Simulation summary

| formula | case | method | remark | result |
|---|---|---|---|---|
| Ge(111):Cl | reaction GeCl2(g) + Cl* → GeCl3* (insertion in a surface bond) at a surface Ge atom, A = 1.25 nm² per surface cell | RPBE//r²SCAN+rVV10 | not checked against measurements | binding energy before reaction (negative if bound) 0.16 eV; ΔE$_{rxn}$ from the separated reactants to the product 0.98 eV |
| hydroxylated hexagonal-phase La$_{2}$O$_{3}$ (0001) (OH coverage = 10.0 nm⁻²) | reaction O-AlCl2* + H2O → O-AlCl(OH)* + HCl (co-reactant's ligand exchange; following O-H* + AlCl3 → O-AlCl2* + HCl; the grafted Al is bonded to one O and one OH of the surface), A = 1.20 nm² per surface cell | HSE06-D3(BJ)//r²SCAN+rVV10 | not checked against measurements | binding energy before reaction (negative if bound) -0.84 eV |
| α-cristobalite SiO2(101) with 4.9 single silanols per nm² | reaction O-H* + Ni(dmap)2 → O-Ni(dmap)* + Hdmap (first ligand exchange; dmap = 1-dimethylamino-2-propoxo), 1.63 nm² cell | rev-vdW-DF2//r²SCAN+rVV10 | not checked against measurements | binding energy before reaction (negative if bound) -1.66 eV; E(separated products) − E(separated reactants) 0.36 eV; energy of reaction from isolated reactants to adsorbed products, before any product desorbs -0.79 eV; energy of desorption of the gaseous product 1.15 eV |
| β-Si3N4(0001) with 6.0 NH2 and 6.0 NH per nm² | reaction Ta-N-H* + TaCl5 → Ta-N-TaCl4* + HCl (next cycle's ligand exchange; following N-H* + TaCl5 → N-TaCl4* + HCl and then N-TaCl4* + NH3 → N-TaCl3(NH2)* + HCl and then N-TaCl3(NH2)* + NH3 → N-TaCl2(NH2)2* + HCl and then N-TaCl2(NH2)2* + NH3 → N-TaCl(NH2)3* + HCl and then N-TaCl(NH2)3* + NH3 → N-Ta(NH2)4* + HCl; the grafted Ta is bonded to one NH of the surface), 1.50 nm² cell | RPBE//r²SCAN+rVV10 | not checked against measurements | initial-state adsorption energy ΔE$_{ads}$ (negative if energetically favourable) -0.68 eV; net energy change from isolated reactants to isolated products 0.05 eV; final-state energy with the by-product desorbed, referenced to the isolated reactants (best site found) -0.15 eV; E(adsorbed products before desorption) − E(separated reactants) 0.01 eV; volatile by-product desorption energy 0.04 eV |
| 4H-SiC(0001) with every top Si atom capped by one OH | reaction O-H* + WF6 → O-WF5* + HF (first ligand exchange), A = 0.98 nm² per surface cell | rev-vdW-DF2//r²SCAN+rVV10 | not checked against measurements; on the hexagonally stacked one of this polytype's two terraces; that state lies past the path's highest saddle | binding energy before reaction (negative if bound) -0.02 eV |
| hydroxylated (0001) surface of α-Al$_{2}$O$_{3}$ with a bridging OH density of 15.3 nm⁻² | reaction O-Al(OiPr)2* + H2O → O-Al(OH)(OiPr)* + iPrOH (co-reactant's ligand exchange; following O-H* + Al(OiPr)3 → O-Al(OiPr)2* + iPrOH; the grafted Al is bonded to one O and two OH of the surface), A = 1.37 nm² per surface cell | ωB97M-V//r²SCAN+rVV10 | not checked against measurements | binding energy before reaction (negative if bound) -0.69 eV; E(separated products) − E(separated reactants) 0.17 eV; best-site reaction energy including product desorption, from separated reactants to separated products (best of the sites found) 0.09 eV; energy of reaction from isolated reactants to adsorbed products, before any product desorbs -0.37 eV; energy of desorption of the gaseous product 0.54 eV |
| fluorinated (111) facet of bixbyite Y$_{2}$O$_{3}$ carrying 3.1 F per square nanometre | ligand transfer F* + Al(CH3)3 → CH3* + AlF(CH3)2, which hands CH3 to a top Y atom (originally bonded to 3 O and 3 F), surface area of 1.94 nm² per cell | HSE06-D3(BJ)//r²SCAN+rVV10 | not checked against measurements; the reagent may bind far more strongly at the surface's O | initial-state adsorption energy E$_{ads}$ (negative values indicate binding) -1.93 eV |
| Si(110), with one H on each top Si atom | etch step (*Si)(*SiH)2Si• + XeF2(g) → (*Si)(*SiH)2SiF + XeF(g) (the dangling bond taking F from XeF2), 1.25 nm² cell | HSE06-D3(BJ)//r²SCAN+rVV10 | not checked against measurements | binding energy of the reactant to the surface (negative if bound) -0.32 eV |